Calculated properties

formula, theory, mean Bader charge of Au [e], mean Bader charge of Ni [e]
a random fcc Au0.917Ni0.083 alloy, r²SCAN, -0.03, 0.37